First-principles data

Compound; Space group; System; Theory; Remark; Result
Sn4SiGeN8; No. 6; -; PBE; -; "unit-cell parameter a 8.577 angstrom; unit cell dimension b 3.302 angstrom; c 8.609 angstrom; β (conventional cell) 119.3 °"
RhCuAl4; I422; Li substituting for Cu, 1 in 4; PBEsol; -; "unit-cell parameter a 5.995 angstrom; c 4.988 angstrom; average bond length at the dopant site (10 nearest neighbors) 2.577 angstrom; ΔV_atom/V_atom 0.294 %"
ordered Zr0.75Ti0.25O2; No. 121; -; rigid-ion Morse (force field); -; average volume per atom 11.2 Å3/atom
Li2GaAlO4; No. 12; -; PBEsol; doubtful; directionally averaged hole effective mass (harmonic mean) 1.155 m_0
CsMnP; P4/nmm; (100) surface, 7.6 Å film; MACE-MPA-0 (machine-learned potential); -; surface energy 0.37 J m⁻²
Al4GeO8; No. 12; -; SevenNet-0 (machine-learned potential); -; average volume per atom 10.2 Å3/atom
HfZrCO; No. 160; (11-20) surface, 9.7 Å slab; PBEsol; -; "mean nearest-neighbour distance 2.196 angstrom; height difference between the highest and lowest nuclei in the film 8.115 angstrom; minimum interatomic distance 2.137 angstrom"
MoSeTe; No. 186; -; optB88-vdW; -; directionally averaged hole effective mass (harmonic mean) 1.091 m_0
ZrTiNbN3; No. 44; neutral Zr antisite on the Ti site, 30-atom supercell; PW91; -; DOS within ~0.4 eV of EF 0.386 states/eV per atom
MnNiTi2O6; R3; Hf substituting for Ti (site 1 of 2), 1 in 8; PBEsol; not the ground state; "unit-cell parameter a 5.077 angstrom; c 13.85 angstrom; average bond length at the dopant site (6 nearest neighbors) 2.073 angstrom; ΔV_atom/V_atom 1.436 %"
B19 MoPt; -; (001) surface, 14.7 Å slab; PBE; doubtful: it includes the strain energy of another functional's geometry; surface energy 2.16 J m⁻²
AuAsO4; C2/c; neutral Li interstitial, 36-atom cell, from the pure elements; vdW-DF; doubtful: it includes the strain energy of another functional's geometry; defect formation enthalpy ΔHf -3.08 eV
MgZnO2; P4/mmm; -; vdW-DF-cx; -; average volume per atom 9.8 Å3/atom
Zn3O2S; No. 44; (100) surface, 6.9 Å slab; PBE+D3(BJ); -; surface energy 0.81 J m⁻²
Mo2S3Se; P3m1; neutral O interstitial, 24-atom cell, from the pure elements; PBE+D3(BJ); -; defect formation enthalpy ΔHf 1.53 eV
Ga3As2P; No. 119; (100) surface, 6.0 Å slab; r2SCAN+rVV10; -; electron affinity (EA) 4.87 eV